Computed values

HSE03+SOC run on HfAg (Pmma) finished: density of states within about 0.2 eV of the Fermi level = 0.867 states/eV per atom, mean Fermi velocity = 3.857 10⁵ m/s